Simulation summary

* orthorhombic ScCoAl (space group Cmcm): DFT-PBE ΔH_f -0.5 eV per atom
* rhombohedral Pb3EuCl8 (space group R-3m): r2SCAN+rVV10 ΔH_f -1.7 eV per atom
* K2GeO3 (space group Cmc21): r2SCAN+U ΔH_f -2.0 eV per atom
* NbVF6 (space group Fm-3m): DFT-PBE ΔH_f -2.8 eV per atom
* hexagonal LaPt2Sn (space group P6_3/mmc): DFT-PBE ΔH_f -0.9 eV per atom
* rhombohedral BaBiO3: r2SCANh ΔH_f -2.0 eV per atom
* Sc2TeO6 (space group P42/mnm): DFT-PBE ΔH_f -2.4 eV per atom
* monoclinic Bi2NiMnO6 (space group P2_1/c): DFT-r2SCAN ΔH_f -1.5 eV per atom
* rhombohedral Ca2Rh3O8 (space group R-3m): DFT-r2SCAN ΔH_f -1.7 eV per atom
* orthorhombic BaCuScTe3 (space group Cmcm): HSEsol ΔH_f -1.4 eV per atom
* double perovskite Ca2CoWO6: DFT-PBE ΔH_f -2.3 eV per atom
* tetragonal MgF2 (space group P4_2/m): DFT-PBE ΔH_f -3.5 eV per atom; vs experimental value: MgF2 (sellaite, P42/mnm): formation enthalpy -3.807 eV/atom (298 K)
* Hf3V2Pt3C (space group P63/mcm): DFT-r2SCAN ΔH_f -0.9 eV per atom
* orthorhombic V2O5 (space group Fdd2): DFT-r2SCAN ΔH_f -2.4 eV per atom; vs experimental value: V2O5 (Pmmn): formation enthalpy -1600 kJ/mol, or -2.3 eV/atom (298 K)
* trigonal Cr2V3Se6 (space group P-31m): DFT-r2SCAN ΔH_f -0.9 eV per atom
* Ca2EuSbO6 (space group R3): DFT-r2SCAN ΔH_f -2.7 eV per atom
* MgAl2S4 (space group R-3m): r2SCAN+rVV10 ΔH_f -1.4 eV per atom
* CsLiTl2F6 (space group F-43m): DFT-r2SCAN ΔH_f -2.5 eV per atom
* SrRhIrSi2 (space group I-4m2): DFT-r2SCAN ΔH_f -1.0 eV per atom
* monoclinic Li4Mo5F19 (space group C2/c): r2SCAN+U ΔH_f -2.9 eV per atom
* WRe2Al (space group Fm-3m): DFT-r2SCAN ΔH_f -0.2 eV per atom
* GdZn3P3 (space group P63/mmc): DFT-r2SCAN ΔH_f -0.7 eV per atom
* AlSbO4 (space group Cmmm): DFT-r2SCAN ΔH_f -2.3 eV per atom
* tetragonal V2Pt (space group I4/mmm): DFT-r2SCAN ΔH_f -0.4 eV per atom
* tetragonal Cs2SrPbI6 (space group P4/mmm): HSEsol ΔH_f -1.4 eV per atom
* Y2Ru2BeB3 (space group P21): DFT-r2SCAN ΔH_f -0.6 eV per atom
* orthorhombic ScInTe3 (space group Fddd): DFT-r2SCAN ΔH_f -0.9 eV per atom
* Mg2Sc3SbO9 (space group P3c1): DFT-r2SCAN ΔH_f -3.1 eV per atom
* rhombohedral KFe(CN)3 (space group R-3m): DFT-r2SCAN ΔH_f -0.2 eV per atom
* tetragonal FeZn2 (space group P4/mmm): DFT-PBE ΔH_f 0.1 eV per atom
* orthorhombic NaCoO2 (space group Pna2_1): r2SCAN+rVV10 ΔH_f -1.4 eV per atom
* Ca3Mg2N3I (space group R3m): DFT-PBE ΔH_f -0.9 eV per atom